{"formula": "cubic potassium osmium calcium oxide (KOsCa₂O₆)", "sg": "Fm-3m, no. 225", "xc": "rVV10", "E_f [eV/atom]": -1.8}
{"formula": "tetragonal ordered Sn₀.₂₅Ge₀.₇₅", "sg": "P-4m2, no. 115", "xc": "DFT (PBEsol)", "lattice parameter along the a axis [Å]": 4.170, "lattice parameter c [Å]": 5.912, "calculated density [g cm⁻³]": 5.437, "mean NN distance [Å]": 2.528, "shortest Sn–neighbor distance in the first coordination shell [Å]": 2.616, "maximum first-shell bond length around tin [Å]": 2.616}
{"formula": "rhombohedral Ti₄VC₂N₃", "sg": "R3m, no. 160", "xc": "DFT (LDA)", "E_f [eV/atom]": -1.8}
{"formula": "orthorhombic Ti₂N₂O", "sg": "Cmc2₁, no. 36", "case": "(010) biaxial strain, ε_∥ = +1.5%, ε_⊥ = 0", "xc": "DFT (PBEsol)", "remark": "doubtful: the k-points may have missed a band edge, or a crossing of bands", "electron effective mass [m₀]": 0.95}
{"formula": "hexagonal tungsten nitride (WN)", "sg": "P6₃mc, no. 186", "xc": "DFT (PBEsol)", "c33 [GPa]": 706.5, "c44 [GPa]": 59.50, "polycrystalline Poisson's ratio ν (Hill average)": 0.390, "isotropic aggregate V_P [km/s]": 5.479, "v_t (polycrystal) [km/s]": 2.329, "Debye characteristic temperature from elastic data [K]": 346.3}
{"formula": "CrWN2", "sg": "P63/mmc", "xc": "DFT (PBEsol)", "remark": "doubtful", "near-Fermi-level density of states (DOS, window half-width ≈ 0.2 eV) [states/eV per atom]": 0.603}
{"formula": "orthorhombic ordered Ge₁.₅Si₁.₅N₄", "sg": "Imm2, no. 44", "case": "-4.5% [100] uniaxial strain", "xc": "HSE06@PBE", "computed energy gap [eV]": 3.5}
{"formula": "rhombohedral ordered NaTa₀.₅Nb₀.₅O₃", "sg": "R-3, no. 148", "xc": "DFT (r2SCAN)", "E_f [eV/atom]": -2.8}